DFT results

Task: estimate the r2SCAN result for orthorhombic TiIr4Ga3 [Pmma, No. 51].
Answer: average QTAIM atomic volume of Ti 8.5 Å3, average QTAIM atomic volume of Ir 18.5 Å3 and average QTAIM atomic volume of Ga 10.2 Å3

Task: estimate the r2SCAN result for trigonal Y2CuGa3 [P3m1, No. 156].
Answer: average QTAIM atomic volume of Y 16.0 Å3, average QTAIM atomic volume of Cu 19.0 Å3 and average QTAIM atomic volume of Ga 22.5 Å3

Q: What does r2SCAN give for Ta3C2 [R-3c]?
A: The average QTAIM atomic volume of Ta is 13.8 Å3 and the average QTAIM atomic volume of C is 11.2 Å3.

Q: What does r2SCAN give for rhombohedral RhPt2Al4 [R-3m, No. 166]?
A: The average QTAIM atomic volume of Rh is 19.7 Å3, the average QTAIM atomic volume of Pt is 31.6 Å3 and the average QTAIM atomic volume of Al is 5.7 Å3.

Q: What does r2SCAN give for rhombohedral Ca2BiHfO6 [R3, No. 146]?
A: The average QTAIM atomic volume of Ca is 12.1 Å3, the average QTAIM atomic volume of Bi is 15.8 Å3, the average QTAIM atomic volume of Hf is 10.2 Å3 and the average QTAIM atomic volume of O is 14.9 Å3.

Q: What does r²SCAN+rVV10 give for orthorhombic ordered K0.5Li0.5NH2 [Pnma, No. 62]?
A: The average QTAIM atomic volume of K is 19.0 Å3, the average QTAIM atomic volume of Li is 3.2 Å3, the average QTAIM atomic volume of N is 18.6 Å3 and the average QTAIM atomic volume of H is 4.0 Å3.

Task: estimate the r2SCAN result for orthorhombic Y6ZnAl5 [Cmmm, No. 65].
Answer: average QTAIM atomic volume of Y 17.7 Å3, average QTAIM atomic volume of Zn 25.4 Å3 and average QTAIM atomic volume of Al 29.6 Å3

Q: What does r2SCAN give for tetragonal Zr5Zn3 [P4/mmm, No. 123]?
A: The average QTAIM atomic volume of Zr is 18.6 Å3 and the average QTAIM atomic volume of Zn is 21.0 Å3.